Computed values

Sn2Cd2Se3Te (C2/m)
functional: WC
enthalpy of formation: -0.44 eV atom⁻¹

Mg₃HgZn₃S₇ (R3m)
functional: HSE06
enthalpy of formation: -1.08 eV atom⁻¹

LiNbRhGa (F-43m)
functional: HSE06
enthalpy of formation: -0.67 eV atom⁻¹

Pd3Ag2Sb (Cmmm)
functional: LDA
remark: doubtful: it includes the strain energy of another functional's geometry
enthalpy of formation: -0.20 eV atom⁻¹